| formula | functional | binding energy between the layers [meV/Å²] | d_int [Å] | interface dipole [eV] |
|---|---|---|---|---|
| SrFI on GaTe | r2SCAN+rVV10 | 9.66 | 3.87 | -0.0531 |
| bilayer with ScOBr on top of HfS3 | r2SCAN+rVV10 | 12.2 | 3.44 | -0.0336 |
| bilayer with WSi2N4 on top of PbI2 | r2SCAN+rVV10 | 13.2 | 3.52 | -0.0556 |
| bilayer with PtSSe on top of phosphorene | r2SCAN+rVV10 | 17.8 | 3.43 | 0.0172 |
| bilayer with BN on top of Mo0.25W0.75Te2 | r2SCAN+rVV10 | 16.3 | 3.74 | -0.169 |
| bilayer with MoSeS on top of InSe | r2SCAN+rVV10 | 14.3 | 3.40 | 0.0419 |
| MoTeSe on PtSeTe | r2SCAN+rVV10 | 16.1 | 3.68 | 0.114 |
| bilayer with SnSe2 on top of Cu2WS4 | r2SCAN+rVV10 | 12.0 | 3.35 | 0.0191 |